DFT results

crystal; symmetry; functional; m* of holes at 6° from the a-axis [mₑ]; m_h* (∥ b) [mₑ]; hole effective mass at 6° from the c* axis [mₑ]
Rb2Tl2CdF6; C2/m; r2SCAN meta-GGA; 1.8; 2.3; 11